Calculated properties

At the r²SCAN+rVV10//rev-vdW-DF2 level, SiH4 on Br-precovered Mo(321) (7.2 Br/nm²) (1.11 nm² surface supercell) (remark: the same calculation in rev-vdW-DF2 missed its lab check on clean surfaces; an adsorbed state may be short-lived; it may split as it lands) shows a ΔE_ads (negative for stable adsorption) of -0.38 eV.